Calculated properties

crystal & space group & system & functional & remark & E$_{f}$ [eV] \\
\hline
diamond (C) & - & neutral C$_{i}$ center, vs. pure elements, 32 atoms/cell & r2SCAN+D4 & doubtful: it includes the strain energy of another functional's geometry & 11.17 \\
La$_{3}$YO$_{6}$ & #8 & neutral Y$_{La}$ center (site 2 of 3), vs. pure elements, 30 atoms/cell & DFT (LDA) & - & -0.33 \\
In$_{2}$AlPAs$_{2}$ & #8 & neutral Al$_{i}$ center, vs. pure elements, 30 atoms/cell & DFT-PBEsol & doubtful & 2.70 \\
PbGeC$_{2}$ & #115 & neutral H$_{i}$ center, vs. pure elements, 32 atoms/cell & DFT-r2SCAN & doubtful: it includes the strain energy of another functional's geometry & 1.47 \\
C14 Mg$_{2}$Y & #194 & neutral Mg$_{Y}$ center, Y-rich environment, 36 atoms per supercell & PET-OMat-S (machine-learned potential) & - & 0.30 \\
Hf3S2Se2Te2 & - & neutral S vacancy in a sheet, 27-atom cell, from the pure elements & DFT-PBEsol & - & 3.57 \\
rhombohedral Sb & R-3m & neutral B interstitial, 32-atom cell, from the pure elements & DFT-PBEsol & - & 2.73 \\
WMoSi$_{4}$ & #67 & neutral Mo$_{W}$ center, vs. pure elements, 36 atoms/cell & DFT-r2SCAN & doubtful: it includes the strain energy of another functional's geometry & -0.46 \\
WMoAl$_{10}$ & #149 & neutral W$_{Al}$ center (site 4 of 5), vs. pure elements, 36 atoms/cell & DFT (LDA) & doubtful: it includes the strain energy of another functional's geometry & 1.06 \\
MoP & Amm2 & neutral P interstitial, under +2% of biaxial strain in the (10-10) plane, 32-atom cell, P-rich & DFT-PBE & - & 4.33 \\
PdNiSi$_{2}$ & #31 & neutral Si$_{Ni}$ center, vs. pure elements, 32 atoms/cell & DFT-PBEsol & doubtful: it includes the strain energy of another functional's geometry & 2.27 \\
w-BN & #186 & neutral V$_{N}$ center, N-rich environment, 36 atoms per supercell & MACE-MPA-0 (machine-learned potential) & - & 6.95 \\
Zn$_{2}$SeTe & #160 & neutral V$_{Zn}$ center (next to 3 Se and 1 Te), vs. pure elements, 28 atoms/cell & MACE-MPA-0 (machine-learned potential) & - & 1.77 \\
Ru$_{3}$Al & #225 & neutral V$_{Al}$ center, Al-rich environment, 32 atoms per supercell & DFT (LDA) & - & 2.98 \\
In$_{2}$AlSb$_{3}$ & #119 & neutral Sb$_{In}$ center, vs. pure elements, 30 atoms/cell & DFT-PBE & doubtful: it includes the strain energy of another functional's geometry & 1.56 \\
SnGe3Si8 & P3m1 & neutral Ge-on-Si antisite (site 3 of 8), 36-atom cell, from the pure elements & DFT-PBEsol & doubtful: it includes the strain energy of another functional's geometry & -0.07 \\
HfZr$_{3}$CN$_{3}$ & #160 & neutral H$_{i}$ center, vs. pure elements, 32 atoms/cell & DFT (LDA) & doubtful: it includes the strain energy of another functional's geometry & 0.82 \\
Ca3La3Pb2 & R-3m & neutral Pb vacancy (site 2 of 2), 32-atom cell, from the pure elements & DFT-PBEsol & - & 3.26 \\
ZrTiN$_{2}$ & #166 & neutral N$_{i}$ center, vs. pure elements, 28 atoms/cell & PET-OMat-S (machine-learned potential) & - & 3.58 \\
SrCu2Sb2 & P4/nmm & neutral Cu vacancy (5-fold site), 30-atom cell, from the pure elements & DFT-PBE & doubtful: it includes the strain energy of another functional's geometry & -0.23 \\
SrLaGaO4 & Imm2 & neutral Ga-on-Sr antisite, under -1.5% of biaxial strain in the (100) plane, 35-atom cell, from the pure elements & PET-OMat-S (machine-learned potential) & - & 4.36 \\
CuIn$_{2}$O$_{4}$ & #227 & neutral In$_{i}$ center, vs. pure elements, 28 atoms/cell & DFT-PBE & - & -1.62 \\
antifluorite Mg$_{2}$Si & - & neutral V$_{Si}$ center, Mg-rich environment, 24 atoms per supercell & PET-OMat-S (machine-learned potential) & - & 1.34 \\
ThFe$_{4}$Al$_{8}$ & #12 & neutral V$_{Al}$ center (14-fold site), vs. pure elements, 26 atoms/cell & DFT-r2SCAN & - & 2.28 \\